Calculated properties

When an O atom (of a hydroxyl; neighbours Zn at 1.94 Å (which has 4 O), In at 2.15 Å (5 O), In at 2.30 Å (5 O); H at 1.016 Å; 1.02 Å from the defect) at interstitial H (charge +1; as a hydroxyl; nearest metals In at 2.5 Å, Ga at 2.5 Å, Zn at 2.5 Å, In at 2.5 Å and In at 3.0 Å) in am-InGaZnO4 is calculated with LAK on r²SCAN geometries (remark: such values missed their lab check; a learned potential made the glass; the sign means little, as η is near 1), the electric quadrupole coupling constant C_Q of the O-17 nucleus is -4.11 MHz and the EFG asymmetry parameter η is 0.84.

When an O atom (bonded to 3 Ga at 1.86 to 1.95 Å) in amorphous In-Ga-O with In:Ga = 1:1 (defect-free, melt-quenched sample 2) is calculated with DFT-r2SCAN (remark: such values missed their lab check; a learned potential made the glass), the electric quadrupole coupling constant C_Q of the O-17 nucleus is 6.12 MHz and the EFG asymmetry parameter η is 0.32.

We ran LAK on r²SCAN geometries on an O atom (bonded to 3 In; 3.63 Å from the defect) at interstitial H (charge +1; as a hydroxyl; nearest metals Zn at 2.3 Å, Zn at 2.3 Å, In at 2.6 Å, Ga at 2.8 Å and In at 3.0 Å) in a-InGaZnO (In:Ga:Zn = 2:1:1) (remark: such values missed their lab check; a learned potential made the glass) and found that its electric quadrupole coupling constant C_Q of the O-17 nucleus is 4.32 MHz.

When an O atom (bonded to 1 In and 3 Zn; 2.97 Å from the defect) at an O vacancy (charge 0; the missing O was bonded to 4 In; nearest metals In at 1.7 Å, In at 2.2 Å, In at 2.3 Å, In at 2.6 Å and Zn at 3.1 Å) in amorphous In-Zn-O with In:Zn = 1:1 is calculated with HSE06 on r²SCAN geometries (remark: such values missed their lab check; a learned potential made the glass; includes a lasting rearrangement of the glass), the electric quadrupole coupling constant C_Q of the O-17 nucleus is 3.15 MHz.